First-principles data

crystal  symmetry  case  method  result
Cu2Sb  Fm-3m  on the lattice of Rh2Sb  BEEF-vdW  N(E) within ~0.2 eV of E_F 0.377 states/eV per atom; avg. Fermi velocity v_F 8.987 10⁵ m/s
monoclinic ZrTaTiSi6  P2  -  HSE06 hybrid DFT  N(E) within ~0.2 eV of E_F 0.232 states/eV per atom
tetragonal SrSc2In3  P4/mmm  constrained to the CaSc2In3 lattice  vdW-DF-cx  N(E) within ~0.2 eV of E_F 0.697 states/eV per atom
tetragonal PdNi4Zn5  P4/mmm  -  HSE06 hybrid DFT  N(E) within ~0.2 eV of E_F 0.227 states/eV per atom
tetragonal V2Cu3Zn  P4/mmm  -  GGA-PBEsol  N(E) within ~0.2 eV of E_F 0.878 states/eV per atom; G_H 56.75 GPa; aggregate Young's modulus Y (VRH) 153.1 GPa; elastic constant C11 218.9 GPa; elastic constant C12 134.7 GPa; elastic constant C13 147.3 GPa
trigonal TiV3C2P2  P3m1  -  HSE03+SOC  N(E) within ~0.2 eV of E_F 0.296 states/eV per atom
orthorhombic ZrAuLi2  Pmm2  -  WC  N(E) within ~0.2 eV of E_F 0.632 states/eV per atom; avg. Fermi velocity v_F 3.581 10⁵ m/s
orthorhombic TiIrSi2  Pmc21  -  HSE06 hybrid DFT  N(E) within ~0.2 eV of E_F 0.423 states/eV per atom
orthorhombic ordered Hf0.125Ti0.125Zr0.75  Cmmm  -  DFT-LDA  N(E) within ~0.2 eV of E_F 1.572 states/eV per atom
B2 RuAl  Pm-3m  -0.5% biaxial strain in the (110) plane  r2SCAN meta-GGA  N(E) within ~0.2 eV of E_F 0.753 states/eV per atom; avg. Fermi velocity v_F 5.845 10⁵ m/s; isotropically averaged Drude plasma energy 8.022 eV; mean ρ_0 × λ over crystal directions 5.576 10⁻¹⁶ Ω m²; energy relative to the unstrained structure 0.878 meV per atom; average of the two in-plane principal stresses (tension taken as positive) -2.199 GPa
cubic HfPtCuZn  F-43m  -  GGA-PBEsol  N(E) within ~0.2 eV of E_F 0.547 states/eV per atom; avg. Fermi velocity v_F 4.900 10⁵ m/s; G_H 22.72 GPa; aggregate Young's modulus Y (VRH) 65.26 GPa; elastic constant C11 183.4 GPa; elastic constant C12 164.5 GPa
Bi2Te3-type In2Te3  -  -  M06-SX  N(E) within ~0.2 eV of E_F 0.146 states/eV per atom
MgSnTe2  R-3m  at 0.5 GPa  HSE06 hybrid DFT  N(E) within ~0.2 eV of E_F 0.011 states/eV per atom
orthorhombic La4RuAu  Cmmm  -  DFT-LDA  N(E) within ~0.2 eV of E_F 1.154 states/eV per atom
orthorhombic Ti2PtAl3  Cmmm  -  vdW-DF3-opt1  N(E) within ~0.2 eV of E_F 0.673 states/eV per atom
Ir2ZnSi  P4/mmm  -  r2SCAN+SOC  N(E) within ~0.2 eV of E_F 0.320 states/eV per atom